First-principles data

Compound; Space group; System; Theory; Result; observed
NaMgPd3Tl; P-6m2; -; r2SCAN; magnetization M 0.0 μ_B/atom; -
CoHf(BO3)2; R-3; -; r2SCAN+U; "largest atomic magnetic moment 2.66 μ_B; μ_0M_s 0.00 T; energy gain of the FM state over the most stable alternative spin configuration -1 meV per magnetic atom"; -
LiMg2IO6; R3; -; PBE; magnetization M 0.0 μ_B/atom; -
K2FeO3; P21/c; -; r2SCAN+U; magnetization M 0.0 μ_B/atom; -
LaMg3N3; P-31m; -; r2SCAN; "crystallographic density D_x 4.11 g/cc; cohesive energy of the solid 4.24 eV atom⁻¹"; -
Ag3AsSe3; R3c; start: r²SCAN; GW (G0W0@r2SCAN); calculated band-gap energy 1.6 eV; -
calcium metaborate; I-4; -; r2SCAN; "crystallographic density D_x 3.16 g/cc; energy relative to competing phases 93 meV/atom; cohesive energy of the solid 6.53 eV atom⁻¹"; CaB2O4 (calciborite, Pccn): density 2.878 g/cm³
Sr2MnFeO5; P4/mmm; -; r2SCAN; "crystallographic density D_x 5.35 g/cc; cohesive energy of the solid 5.33 eV atom⁻¹; electronic density of states at the Fermi level N(E_F) 0.074 per eV per atom"; -